Calculated properties

TiSnTaS6 [Cm, monoclinic], two-dimensional (2D) nanosheet, 1L / rVV10 (remark: doubtful) / work function φ 5.78 eV
Sc5Sb4Te(001) slab [I4/m, tetragonal], film thickness 5.8 Å / DFT (r2SCAN) / work function φ 3.91 eV
MoCoNi2(001) slab [Cmcm, orthorhombic], film thickness 8.3 Å / hybrid DFT (HSE06) / work function φ 5.14 eV
Hf3Mn2Ag [P4/mmm], (110) surface, 4.4 Å film / DFT (r2SCAN) (remark: doubtful) / work function φ 3.93 eV
Ti3TaCoAl5(110) slab [P4mm, tetragonal], film thickness 4.0 Å / DFT (PBEsol) (remark: doubtful) / work function φ 4.17 eV
Sc3PtZn3Si2(10-10) slab [P-62m, hexagonal], film thickness 22.5 Å / hybrid DFT (HSE06) / work function φ 3.34 eV
Zr3RuO(110) slab [Cmcm, orthorhombic], film thickness 12.6 Å / DFT (r2SCAN) / work function φ 3.32 eV
UMn4P2(100) slab [P42/mnm, tetragonal], film thickness 3.5 Å / DFT (PBEsol) (remark: doubtful) / work function φ 4.63 eV
Ni2AuIn2(100) slab [P4/mbm, tetragonal], film thickness 13.7 Å / AM05 / work function φ 3.94 eV
Co4InO8 [F-43m], (001) surface, 4.1 Å film / DFT (PBEsol) / work function φ 5.42 eV
Zr3C, (11-20) film, about 8 Å thick, with Hf for the outermost Zr / DFT (r2SCAN) / work function φ 3.32 eV
SrAuAs(11-20) slab [P63/mmc, hexagonal], film thickness 11.1 Å / TM / work function φ 3.71 eV
TiRh5Zn2(100) slab [I4/mmm, tetragonal], film thickness 7.8 Å / hybrid DFT (HSE06) / work function φ 4.73 eV
dizirconium silicide(10-10) slab [P-62m, hexagonal], film thickness 6.3 Å / AM05 / work function φ 3.04 eV
PtZn3(100) slab [Pmmn, orthorhombic], film thickness 8.7 Å / optB88-vdW / work function φ 4.60 eV
BaSr4Ca8(110) slab [C2/m, monoclinic], film thickness 10.3 Å / DFT (PBEsol) / work function φ 2.65 eV